MgZnScAs<sub>2</sub> (magnesium zinc scandium arsenide) [#156] was studied in DFT-HSE06 (remark: doubtful: it includes the strain energy of another functional's geometry), where its enthalpy of mixing ΔH<sub>mix</sub> from the P-3m1 end members Mg<sub>2</sub>ScAs<sub>2</sub> and Zn<sub>2</sub>ScAs<sub>2</sub> equals -4.226 meV per atom.

A Ta substitutional on Zr in ZrCu<sub>2</sub>Sn intermetallic [#194] (sublattice concentration 1/8) was studied in DFT-PBEsol, where its DOS within ~0.4 eV of E<sub>F</sub> equals 0.392 states/eV per atom.